reaction of Rh(CH2CHCHCH2)* with O* forming Rh* and CH2CHCH(CH2)O* on Rh(100) / rev-vdW-DF2 (remark: an earlier saddle may be higher) / Rh-C distance in the transition state (breaking bond) 2.85 Å / C-O distance in the transition state (forming bond) 2.00 Å / magnitude of the transition state's imaginary frequency (rigid slab) 384 cm-1 / net Bader charge on the adsorbate in the transition state -0.77 e / zero-point correction to the forward barrier -0.05 eV